First-principles data

tantalum tungsten selenide (TaW3Se8) (P-6m2), -2% [11-20] uniaxial strain
functional: GFN1-xTB (tight binding)
density of states within about 0.4 eV of the Fermi energy: 0.351 states/eV per atom
E_strained − E_unstrained: 3.686 meV/atom
uniaxial stress (+ tensile, − compressive): -3.036 GPa

intermetallic PtLi8 (I4/mmm)
functional: DFT-PBEsol
formation enthalpy: -0.2 eV per atom

barium strontium titanium oxide (Ba5SrTi4O14) (Amm2), +0.5% [001] uniaxial strain
functional: DFT-PBEsol
E_strained − E_unstrained: 0.155 meV/atom
uniaxial stress (+ tensile, − compressive): 0.822 GPa

tin vanadium sulfide (SnVS4) (P-3m1)
functional: DFT (LDA)
magnetic moment: 0.2 μB per atom

SrPdSb2O6 (R3), on the lattice of SrPdBi2O6
functional: DFT-PBEsol
CBM effective mass: 1.11 m0

intermetallic Pt3Cu2 (R-3m), at a pressure of 10 GPa
functional: DFT-r2SCAN
calculated band gap: 0.0 eV

KTlO (C2/m)
functional: WC
calculated band gap: 1.1 eV

Ti6RuTeSe (P-62m)
functional: MS-B86bl
density of states within about 0.4 eV of the Fermi energy: 0.836 states/eV per atom